First-principles data

[transition-state theory on ωB97M-V//r²SCAN+rVV10] α-cristobalite SiO2(101) with 4.9 single silanols per nm², reaction O-Sb(NMe2)2* + H2O + H2O → O-Sb(NMe2)(OH)* + HNMe2 + H2O (co-reactant's ligand exchange; following O-H* + Sb(NMe2)3 → O-Sb(NMe2)2* + HNMe2; the grafted Sb is bonded to one O of the surface), 1.63 nm² cell (remark: r2SCAN+rVV10 missed its lab check on barriers; the products lie above the transition state): log k (base 10, s⁻¹) referenced to the adsorbed state, T = 100 °C = 5.4, log k (base 10, s⁻¹) referenced to the adsorbed state, T = 200 °C = 6.7, log k (base 10, s⁻¹) referenced to the adsorbed state, T = 300 °C = 7.5, log k (base 10, s⁻¹) referenced to the adsorbed state, T = 400 °C = 8.1
[r²SCAN] amorphous In-Ga-Zn-O (In:Ga:Zn = 5:1:3), O atom (bonded to 3 In and 1 Zn; 3.43 Å from the defect) at two interstitial H from a split H2 (charge 0; as one H on metal and a hydroxyl; the metals nearest to either H are Zn at 1.7 Å, Zn at 2.0 Å, In at 2.5 Å, In at 2.6 Å and In at 2.6 Å) (remark: not checked against measurements; a learned potential made the glass; with the core hole its sign may differ): O 1s binding energy shift without final-state effects, relative to the O average in the defect-free film = 0.29 eV, ΔEB(O 1s, initial state) with respect to the same site in the defect-free cell = -0.01 eV
[r²SCAN ΔSCF on HSE06 geometries] GeO2 film on the Ge(001) substrate, O atom (bonded to 2 Ge at 1.77 to 1.83 Å with an angle of 134°; 2.8 Å from the defect's centre; 4.8 Å into the amorphous GeO2 from the interface) at an O vacancy (charge 0; 3.5 Å into the amorphous GeO2 from the interface) in a stack (remark: atoms' shifts narrowly missed their lab check; one small model of the interface; a final state kept from drawing electrons into an empty level): O 1s core-level shift with respect to the mean binding energy in the interior of a-GeO2 without the defect = -0.15 eV
[r²SCAN] wurtzite aluminum nitride, Al self-interstitial, charge 0, Cs symmetry, atom: the defect's Al, with 3 N and 6 Al as neighbours: on-site force constant along the stiffest axis (all other atoms fixed) = 31.2 eV/Å², on-site IFC (intermediate axis, other atoms fixed) = 18.9 eV/Å², on-site force constant along the softest direction (all other atoms fixed) = 15.7 eV/Å²
[HSE06] monoclinic hafnium oxide, C atom occupying an O lattice site paired with a Cu interstitial defect, charge 0, spin 1/2, on the O site with 4 Hf at a mean 2.20 Å, about C1 symmetry, nucleus: O with 3 Hf at 2.05 to 2.14 Å, 2.9 Å from the atom with the most spin: p-projected spin magnetization within the atom's PAW sphere = 0.019 electrons
[RPBE//rev-vdW-DF2] the reaction Al(CH3)3* + NiCl2* → Al(CH3)3Cl* + NiCl* on Al-terminated NiAl(100) (remark: only an estimate, as no saddle converged; further bonds break past the saddle): Ea relative to separately adsorbed reactants = 0.33 eV
[rev-vdW-DF2] Si2H6 adsorbate on Si-terminated NbSi2(10-12) bearing 6.5 Br atoms nm⁻², in-plane cell area 1.53 nm² (remark: this method missed its lab check on clean surfaces; the surface itself rearranges; an adsorbed state may be short-lived): surface binding energy of the adsorbate, Eb (negative if bound) = -0.33 eV
[RPBE] Ag_6/CoSi2(111) (bare, Si-Co-Si-terminated), not reacted with the substrate (remark: the same calculation in r2SCAN+rVV10 missed its lab check): flat-lying to heaped or upright conversion energy = 0.25 eV